{"formula": "α-TeO2", "sg": "P41212, no. 92", "case": "Cr_Te defect", "xc": "DFT-HSE06", "shortest Cr–O separation, defect charge -1 [Å]": 1.82, "Cr off-site displacement, q = -1 [Å]": 0.25, "shortest Cr–O separation, defect charge -2 [Å]": 2.00, "Cr off-site displacement, q = -2 [Å]": 0.36}
{"formula": "rutile SnO2", "sg": "P42/mnm", "case": "Mg on Sn's site, in its lowest form at each charge", "xc": "DFT-HSE06", "remark": "the supercell may bias an open shell's anisotropy; not checked against measurements", "dE_f/dε for biaxial strain in the (001) plane, tension positive, q = 0 [meV/%]": -68, "formation energy change per unit tensile strain under [100] uniaxial stress, defect charge 0 [meV/%]": -14}
{"formula": "ScNiSi3", "sg": "Cmmm, no. 65", "case": "r2SCAN-optimized geometry with lattice parameters c < a < b", "xc": "PBEsol + Boltzmann transport with a constant mean free path", "remark": "the same calculation in r2SCAN missed its lab check; a component's sign depends on the scattering that is assumed; so anisotropic that a polycrystal's value can lie far from the mean", "ordinary Hall coefficient R0 at 295 K in a weak field parallel to a (negative for electron-like carriers) [×10⁻¹⁰ m³/C]": -0.815, "295 K ordinary Hall coeff. (low field, B along b, − for electrons, + for holes) [×10⁻¹⁰ m³/C]": 4.32, "RH (ordinary, B → 0, B ∥ c, T = 295 K, negative if electron-like) [×10⁻¹⁰ m³/C]": -2.74, "ordinary Hall effect (OHE) coefficient averaged over orientations at 295 K (weak field, negative for electrons) [×10⁻¹⁰ m³/C]": 0.255}
{"formula": "gas-phase reaction ZnCpCl → ZnCl + Cp", "xc": "ωB97M(2)//PBE0-D3(BJ)", "remark": "not checked against measurements", "BDE_298 [kJ mol⁻¹]": 298.3}
{"formula": "freestanding (010)-oriented monoclinic ZrO2 (P21/c) thin film with a thickness of 6 cation layers", "case": "in-plane cell optimized, areas taken as A0 (as cut), no surface passivation", "xc": "r2SCAN+rVV10", "remark": "not checked against measurements", "cation-plane spacing d(1–2), numbered from the outermost plane, mean of top and bottom [Å]": 2.439, "cation-plane spacing d(2–3), numbered from the outermost plane, mean of top and bottom [Å]": 2.686, "cation-plane spacing d(3–4), numbered from the outermost plane, mean of top and bottom [Å]": 2.620}
{"formula": "a Ge dangling bond (backed by two Si and one Ge) near the interface of SiO2 on relaxed Si0.5Ge0.5(001)", "case": "0.9 Å into the Si0.5Ge0.5 from interface 1, total charge 0, reaction: Ge• + H2O → Ge-OH + H", "xc": "RPBE + transition-state theory with a kT/h prefactor", "remark": "one path at one site in one model; the released atom ends up bonded, not free; the products have a lower arrangement; not checked against measurements", "base-10 logarithm of the reverse rate constant (s⁻¹) including zero-point energy at 125 °C": 9.4, "base-10 logarithm of the reverse rate constant (s⁻¹) including zero-point energy at 400 °C": 11.1}
{"formula": "copper adatom on molybdenum (110)", "xc": "transition-state theory on RPBE with r2SCAN+rVV10's prefactor", "remark": "the same calculation in r2SCAN+rVV10 missed its lab check on barriers", "Γ_hop per path in the easiest direction at 25 °C [s⁻¹]": 3.4e+08, "Γ_hop per path in the easiest direction at 100 °C [s⁻¹]": 1.7e+09, "Γ_hop per path in the easiest direction at 250 °C [s⁻¹]": 1.1e+10, "Γ_hop per path in the easiest direction at 400 °C [s⁻¹]": 3e+10}
{"formula": "the reaction H2O* + Cl* → HCl* + OH* on Si-terminated IrSi(011) (axes b < a < c)", "xc": "r2SCAN+rVV10//rev-vdW-DF2", "remark": "the same calculation in rev-vdW-DF2 missed its lab check; only an estimate, as no saddle converged", "reaction barrier referenced to the separately adsorbed reactants [eV]": 0.64}
{"formula": "surface reaction CCHCHC(ads) → CHCHC(ads) + C(ads) on the Si/Ti-terminated (131) face of C54-TiSi2 (lattice parameters a < b < c)", "xc": "harmonic transition-state theory on r2SCAN+rVV10//rev-vdW-DF2", "remark": "the same calculation in rev-vdW-DF2 missed its lab check on barriers; the surface itself rearranges; the saddle has no imaginary mode on a rigid slab; the barrier may be too low, as DFT didn't follow the whole path", "300 °C reverse rate constant per site at unit coverages, log10(k/s⁻¹)": 1.5}
{"formula": "CH3OH adsorbed on Si-terminated TaSi2(10-12)", "xc": "detailed balance with unit sticking on rev-vdW-DF2", "remark": "this method missed its lab check on binding energies", "log10 of the rate constant for desorption in s⁻¹ at 200 °C": 10.8, "log10 of the rate constant for desorption in s⁻¹ at 300 °C": 11.7, "log10 of the rate constant for desorption in s⁻¹ at 400 °C": 12.3}
{"formula": "SiC (polytype 4H, P63mc) with 7.6×10²⁰ cm⁻³ of Al impurities at 1.56% occupancy of the C sublattice", "case": "neutral dopant in a periodic supercell, hexagonal site with 4 Si neighbors, undoped r2SCAN lattice parameters, 3m site symmetry, without SOC", "xc": "LAK on r2SCAN geometries", "remark": "not checked against measurements; another form is close in energy, and other methods may prefer it", "computed mean energy of the second-lowest minority-spin impurity band in the gap (above the valence band edge) [eV]": 1.49, "computed bottom of the second-lowest minority-spin impurity band in the gap (above the valence band edge) [eV]": 1.23, "computed top of the second-lowest minority-spin impurity band in the gap (above the valence band edge) [eV]": 1.68, "filling of the second-lowest minority-spin impurity band in the gap [%]": 50, "share on Al of the second-lowest minority-spin impurity band in the gap [%]": 21, "projection of the second-lowest minority-spin in-gap impurity band onto the atoms adjacent to Al [%]": 32}
{"formula": "amorphous oxide with a metal composition of In:Ga:Zn = 1:3:6", "case": "9 non-hydroxyl O atoms (those within 4 Å of the defect) at interstitial H (charge +1; as a hydroxyl; nearest metals Zn at 2.4 Å, Zn at 2.5 Å, Zn at 2.6 Å, Zn at 2.8 Å and Zn at 2.9 Å)", "xc": "DFT-r2SCAN", "remark": "not checked against measurements; a learned potential made the glass; includes a lasting rearrangement of the glass; without the cell's charged background, about 0.2 eV higher per unit of positive charge", "mean O 1s ΔBE (initial state, same atoms, defective minus defect-free) [eV]": -0.13}
{"formula": "Si-terminated TiSi(210) (lattice parameters b < c < a) covered with atomic nitrogen", "case": "0.97 nm² surface supercell", "xc": "rev-vdW-DF2", "remark": "not checked against measurements; the surface itself rearranges; lies above a mixture of thinner and denser layers in rev-vdW-DF2; may be far too high, as forms that rebuild the surface were set aside", "adlayer formation energy per adsorbate at 12.3/nm², with gas-phase N2 as the reference state [eV]": -0.95}
{"formula": "diamond cubic Si", "case": "N_i–Sn_Si center, charge -1, atom: N with 3 Si at 1.74 to 1.76 Å, part of the defect", "xc": "HSE06 ΔSCF on r2SCAN geometries", "remark": "such values missed their lab check; one k-point can split like atoms by about 0.3 eV", "N 1s core-level shift with respect to N_Si in the -1 charge state [eV]": -0.42}
{"formula": "Gd:ZrO2 in the antipolar Pbca phase, 6.25 cation% Gd, with compensating V_O on 1.56% of O sites", "case": "in-plane cell vectors of the polar phase's (111) plane scaled by +3% biaxial strain, own orientation of lowest energy, one special quasi-random Zr30Gd2O63 cell", "xc": "r2SCAN+rVV10", "CN_eff(Gd)": 7.0, "mean bond distance of Gd to its bonded neighbours [Å]": 2.357, "CN_eff(Zr)": 6.6, "mean bond distance of Zr to its bonded neighbours [Å]": 2.158, "CN_eff(O)": 3.3, "mean bond distance of O to its bonded neighbours [Å]": 2.165}
{"formula": "amorphous Ga-Zn oxide (Ga:Zn = 2:1)", "case": "Zn atom (with a share of the trapped electrons; neighbours O at 1.94 and 2.04 Å; nearest metal Zn at 2.33 Å; 2.61 Å from the defect) at interstitial H (charge -1; as a hydroxyl; nearest metals Zn at 2.4 Å, Zn at 2.5 Å, Zn at 2.6 Å, Zn at 2.8 Å and Ga at 2.8 Å)", "xc": "HSE06 ΔSCF on r2SCAN geometries", "remark": "not checked against measurements; a learned potential made the glass; metals trap two of the electrons, and in HSE06 such forms are almost never as stable as charge +1; includes a lasting rearrangement of the glass; without the cell's charged background, about 0.2 eV higher per unit of positive charge", "ΔEB(Zn 2p) with respect to the pristine-film Zn average [eV]": -0.36}
{"formula": "polar orthorhombic (Pca21) Hf0.5Zr0.5O2 with Gd on 6.25% of the cation sites and compensating vacancies on 1.56% of the O sites", "case": "(111) film at -2% biaxial strain, one quasi-random Hf15Zr15Gd2O63 cell, single domain, axis 1 the long one and 3 along the polarization as counted from fluorite", "xc": "DFT (LDA)", "remark": "not checked against measurements", "e33 [C m⁻²]": -2.13, "e31 [C m⁻²]": -0.60, "e32 [C m⁻²]": -1.68, "e15 [C m⁻²]": -0.02, "e24 [C m⁻²]": 0.82}
{"formula": "polar orthorhombic (Pca21) ZrO2 with Ga on 6.25% of the cation sites, Sc on 6.25% of the cation sites and compensating vacancies on 3.12% of the O sites", "case": "stress-free, one quasi-random Zr28Ga2Sc2O62 cell, uniform polarization reversal with the polar and spacer layers swapping roles", "xc": "DFT-r2SCAN", "remark": "the same calculation in r2SCAN+rVV10 missed its lab check; the polar phase is strongly distorted; real films switch at far lower fields", "homogeneous-switching coercive field from the path's steepest slope, forward [MV/cm]": 8.2, "intrinsic coercive field from the maximum slope of the switching path, backward [MV/cm]": 3.0}
{"formula": "gaseous B(O)H", "case": "name: hydridooxoboron", "xc": "B2GP-PLYP-D3(BJ)//ωB97X-D3(BJ)", "remark": "not checked against measurements", "vertical ionization potential [eV]": 13.59, "adiabatic ionization potential [eV]": 13.20}
{"formula": "Cl atom loss from gaseous NiCl2(NH3) to form NiCl(NH3)", "xc": "r2SCAN-D4//ωB97X-D3(BJ)", "remark": "not checked against measurements", "bond dissociation energy (BDE) at 0 K [eV]": 3.58}
{"formula": "Cu3Sn", "sg": "P63/mmc, no. 194", "case": "orientation-averaged, single crystal, diffuse surface scattering (p = 0)", "xc": "RPBE + a Boltzmann size-effect model", "remark": "not checked against measurements; its bulk resistivity comes from a calculation that missed its lab check", "295 K resistivity of a square nanowire, 5 nm × 5 nm cross-section [uOhm cm]": 29.1, "295 K resistivity of a square nanowire, 10 nm × 10 nm cross-section [uOhm cm]": 18.7, "295 K resistivity of a square nanowire, 20 nm × 20 nm cross-section [uOhm cm]": 13.4, "295 K resistivity of a square nanowire, 50 nm × 50 nm cross-section [uOhm cm]": 10.3}
{"formula": "a-Al2O3 (7.2 OH/nm²)", "case": "reaction Mo(CO)6 → Mo(CO)5* + CO at a full inhibitor layer of trichloro(propyl)silane (bound by Si(nPr)Cl3 + H* → SiC3H7Cl2* + HCl; 2.7 per nm²), less one molecule per cell,, 1.11 nm² surface unit cell", "xc": "rev-vdW-DF2//r2SCAN+rVV10", "remark": "not checked against measurements; an unconfirmed saddle; one patch of a glass that a learned potential made; the slab has a lower form", "apparent activation energy relative to the separated reactants [eV]": 0.85, "transition-state energy relative to the adsorbed state [eV]": 1.52}
{"formula": "orthorhombic MoGe2", "case": "after r2SCAN structural relaxation, unit cell with b < a < c", "xc": "r2SCAN + spin-orbit coupling", "specific Sharvin conductance, (111) plane [×10¹⁵ S/m²]": 0.0760}
{"formula": "the reaction Mo(PF3)6(g) + 2 SiCl4(g) + 4 H2(g) → MoSi2(s) + 6 PF3(g) + 8 HCl(g)", "xc": "rev-vdW-DF2", "remark": "this method missed its lab check, putting depositions too far uphill", "reaction energy (electronic) [eV]": 7.56, "ΔG_rxn (200 °C, each gas at 1 bar) [eV]": 1.62, "ΔG_rxn (300 °C, each gas at 1 bar) [eV]": 0.47, "ΔG_rxn (400 °C, each gas at 1 bar) [eV]": -0.66}
{"formula": "amorphous In-Ga oxide (In:Ga = 1:5)", "case": "O atom (bonded to 1 In and 2 Ga at 1.83 to 2.12 Å), defect-free, quenched sample 2", "xc": "LAK on r2SCAN geometries", "remark": "such values missed their lab check; a learned potential made the glass", "¹⁷O NMR quadrupolar coupling parameter C_Q [MHz]": 5.96}
{"formula": "TiRe", "sg": "Pm-3m, no. 221", "case": "r²SCAN geometry", "xc": "r2SCAN + spin-orbit coupling + Boltzmann transport with a constant relaxation time", "remark": "the same calculation in r2SCAN missed its lab check on Hall coefficients for a constant mean free path", "low-field Hall coefficient R0 at T = 295 K [×10⁻¹⁰ m³/C]": 1.28}
{"formula": "Pca2_1 HfO2 (111) slab in vacuum (5 cation layers)", "case": "polar axis: c, cell area: 45 Å², adsorbed H2O: 1 per face, H⁺ moved from positive to negative face: 1", "xc": "r2SCAN+rVV10", "remark": "not checked against measurements", "surface stress fxx (x along the 7.11 Å cell edge, tensile > 0) [N/m]": 4.60, "surface stress τ transverse to the 7.11 Å unit-cell edge (τ > 0 tensile) [N/m]": 2.65, "magnitude of the shear component of the surface stress along the 7.11 Å axis [N/m]": 0.06}
{"formula": "hcp Ru(0001) / 7.2 C atoms per nm² / CsCl-type RuAl(110) junction", "case": "listed bottom to top, 15:8 surface-cell match, strain ≤ 2%, close-packed rows parallel", "xc": "r2SCAN + Landauer transport", "remark": "this method missed its lab check on sharp joins of pure metals; an idealized interface; it has moments that may be an artifact", "specific resistance [fΩ m²]": 1.72, "mean electron reflection probability for incidence from the lower Ru [%]": 74.9, "averaged electron reflection probability from the overlying RuAl side [%]": 69.1, "ballistic Landauer conductance per unit area [×10¹⁵ S/m²]": 0.4176}
{"formula": "pristine TiN(100)", "case": "reaction Ru(PhEt)(Et-chd) → Ru(PhEt)* + Et-chd* (Ru(PhEt)(Et-chd) = (1-ethyl-1,4-cyclohexadiene)(ethylbenzene)ruthenium) at a full inhibitor layer of bis(dimethylamino)dimethylsilane (bound by SiMe2(NMe2)2 → SiC4H12N* + C2H6N*; 1.1 per nm²), at a gas pressure of 10 Pa, in a 1.78 nm² simulation cell", "xc": "transition-state theory on r2SCAN+rVV10", "remark": "not checked against measurements; a spectator ligand has slipped on or left its metal; a structure isn't fully relaxed; from a constrained structure, not a true saddle; with estimated vibrations", "log10 of the rate constant of the reverse reaction in s⁻¹ at 250 °C": -11.1, "log10 of the reaction probability per surface collision at 250 °C": -24.2}
{"formula": "LaCu2", "sg": "P6/mmm, no. 191", "xc": "DFT-r2SCAN", "remark": "not checked against measurements", "La s-state weight in the summed PDOS at EF [%]": 10, "La p-state weight in the summed PDOS at EF [%]": 1, "La d contribution to the projected density of states at the Fermi level [%]": 54, "La f-orbital share of the projected density of states at the Fermi level [%]": 6, "Cu s-state weight in the summed PDOS at EF [%]": 8, "Cu p-state weight in the summed PDOS at EF [%]": 12}
{"formula": "Cu substituting for Ru at the Σ3 (112)[1-10] symmetric tilt grain boundary in CsCl-type RuAl", "case": "substituting for Ru 1.3 Å from the boundary plane, one solute atom per 0.87 nm²", "xc": "DFT-r2SCAN", "remark": "not checked against measurements; the host has moments that may be an artifact", "solute binding energy relative to a substitutional site in bulk RuAl, negative if bound [eV]": -0.11}
{"formula": "diamond-cubic Ge", "case": "H_i–Sb_Ge center, at the measured lattice, charge 0, C3v symmetry, local vibrational mode: the 2nd highest of 2, a bend or wag of H across its bond to Ge, 2-fold degenerate", "xc": "DFT-r2SCAN", "remark": "the cell may be too small", "harmonic vibrational wavenumber [cm⁻¹]": 756, "harmonic frequency calculated in the 64-atom host supercell with one k-point [cm⁻¹]": 771, "wavenumber ν̃ in the harmonic approximation for ²H on the defect's H site [cm⁻¹]": 536}